With HSE06, we obtain for BaNd2CoO5 (space group No. 71) a D_calc of 6.99 g/cm³ and a formation energy ΔE_cp relative to the most competing phases of -5 meV/atom.
Calculations on triclinic copper tungstate with r2SCAN+U yield a formation energy per atom of -1.74 eV per atom. When it is measured, the formation enthalpy is -1105 kJ/mol (298 K).
With r2SCAN+rVV10, we obtain for S2O5F2 (space group No. 114) a D_calc of 2.42 g/cm³, a formation energy ΔE_cp relative to the most competing phases of -3 meV/atom and a cohesive energy of 3.91 eV per atom.
Calculations on ZnInAsTe (space group No. 25) with r2SCAN+rVV10 yield a formation energy per atom of -0.41 eV per atom.
Calculations on Ca3V2O7 (space group No. 36) with r2SCAN yield an atomic volume of 11.5 Å³ per atom.
With r2SCAN, we obtain for CaMg8Zn3Te12 (space group No. 1) a r2SCAN-calculated ε_inf of 5.48.
With HSE06, we obtain for Cd24Zn7NiO32 (space group No. 8) a calculated band-gap energy of 0.52 eV.
Calculations on TiV3 (space group No. 65) with r2SCAN yield a D_calc of 5.75 g/cm³, a formation energy ΔE_cp relative to the most competing phases of 70 meV/atom, a cohesive energy of 4.62 eV per atom and a DOS at E_F of 1.28 per eV per atom.
Calculations on rock-salt ZnS (space group Fm-3m) with r2SCAN yield a D_calc of 4.99 g/cm³, a formation energy ΔE_cp relative to the most competing phases of 311 meV/atom and a cohesive energy of 2.88 eV per atom. Measurements on ZnS (wurtzite, P63mc) find a density of 4 g/cm³ (293 to 298 K). Measurements on ZnS (β, F-43m) find a cohesive energy of 3.17 eV per atom (298 K).
With r2SCAN+U, we obtain for KV3O7 (space group No. 12) (remark: the magnetic order is undecided) a largest atom-resolved magnetic moment of 0.71 μB, a magnetization of 0.16 T and a ferromagnetic stabilization energy relative to the lowest competing magnetic order of 0.0 meV per magnetic atom.
Calculations on the (12-32) surface of Rb6OBr4 (space group R-3c) with r2SCAN+rVV10 yield a surface energy γ of 0.27 J/m2.
With r2SCAN, we obtain for brownmillerite Ca2MnGaO5 (space group No. 46) (remark: the magnetic order is undecided) a magnetic moment of 0.44 μB per atom.
Calculations on SnTe5 (space group No. 10) with optB86b-vdW yield a magnetic moment of 0.00 μB per atom.
With r2SCAN, we obtain for MnPt7Ge2 (space group No. 139) a D_calc of 16.29 g/cm³, a formation energy ΔE_cp relative to the most competing phases of 3 meV/atom, a cohesive energy of 5.53 eV per atom and a DOS at E_F of 0.41 per eV per atom.
With r2SCAN+rVV10, we obtain for the Li3AgSn(10-11) surface (space group No. 160) a surface energy γ of 0.83 J/m2.
Calculations on CaBi2O4 (space group No. 15) with HSE06 yield a calculated band-gap energy of 3.88 eV.
Calculations on Sn3Te2Se (space group No. 164) with PBEsol yield an atomic volume of 29.3 Å³ per atom.
Calculations on Ca2PO3N (space group No. 62) with r2SCAN+rVV10 yield a calculated band-gap energy of 4.61 eV.
With r2SCAN, we obtain for HfTiP (space group No. 62) a D_calc of 8.87 g/cm³, a formation energy ΔE_cp relative to the most competing phases of -75 meV/atom, a cohesive energy of 6.02 eV per atom and a DOS at E_F of 0.72 per eV per atom.
Calculations on the (101) surface of Tb6Ni2Ga (space group Immm) (no spin) with r2SCAN yield a surface energy γ of 1.11 J/m2.
With r2SCAN, we obtain for Ba2CrN3 (space group No. 64) a D_calc of 5.68 g/cm³, a formation energy ΔE_cp relative to the most competing phases of 44 meV/atom, a cohesive energy of 4.66 eV per atom and a DOS at E_F of 0.14 per eV per atom.
Calculations on PtAg8 (space group No. 139) with r2SCAN yield a calculated band-gap energy of 0.00 eV.
Calculations on the barium tantalum oxynitride(201) surface (space group No. 123) with r2SCAN yield a surface energy γ of 1.01 J/m2.
Calculations on ZnBe3Te4 (space group No. 215) with HSE06 yield a calculated lowest direct bandgap of 2.71 eV and a calculated E_gap with SO coupling of 2.40 eV.
With r2SCAN, we obtain for MgZrAl2 (space group No. 123) a D_calc of 3.84 g/cm³, a formation energy ΔE_cp relative to the most competing phases of 53 meV/atom, a cohesive energy of 4.05 eV per atom and a DOS at E_F of 0.27 per eV per atom.
With r2SCAN+rVV10, we obtain for the (10-17) surface of KZrS2 (space group R-3m) a surface energy γ of 0.59 J/m2.
Calculations on BaGd2NiO5 (space group No. 71) with r2SCAN+U yield a B_0 of 139 GPa.
With HSE06, we obtain for Sr17Cu18CdP18 (space group P-3m1) an atomic volume of 20.7 Å³ per atom.
Calculations on La2ZrO5 (space group No. 62) with TASK yield an excess of the minimum direct energy gap over E_g (DFT, TASK functional) of 0.20 eV.
With an estimate of Ce³⁺'s light (r2SCAN+U ΔSCF and a learned potential's force constants, scaled to measurement), we obtain for lutetium metaphosphate (space group No. 9) an estimated Ce³⁺ 5d–4f photoluminescence (PL) energy of 4.02 eV.
With r2SCAN+rVV10, we obtain for Sc2MgO (space group No. 194) a D_calc of 3.13 g/cm³, a formation energy ΔE_cp relative to the most competing phases of 67 meV/atom, a cohesive energy of 4.87 eV per atom and a DOS at E_F of 0.66 per eV per atom.
With r2SCAN, we obtain for the (100) surface of VAl (space group Cmmm) a surface energy γ of 1.83 J/m2.